Task: estimate the r2SCAN meta-GGA result for UNi5 (space group #216).
Answer: elastic stiffness constant C11 279 GPa, elastic stiffness constant C12 145 GPa and elastic stiffness constant C44 90.6 GPa